| Compound | Symmetry | Case | Method | Computed energy band gap [eV] |
|---|---|---|---|---|
| Sc3YAl2N6 (scandium yttrium aluminum nitride) | C2/m, no. 12 | - | PBE | 0.47 |
| Ga6Te3Se2S | - | sheet, +3% biaxial strain in its plane | HSE06@PBE | 1.80 |